First-principles data

| Crystal | Case | Theory | Wiberg bond index (WBI) between Sb and Br | Lowest Wiberg index between antimony and a hydroxo ligand | Sb–OH Wiberg bond order (highest value) | Wiberg bond index for Sb–O(aqua) |
|---|---|---|---|---|---|---|
| aqueous [SbBr(OH)2(H2O)] | seesaw, singlet | ωB97M-V/SMD//B3LYP-D4 with no outer waters | 0.64 | 0.70 | 0.71 | 0.21 |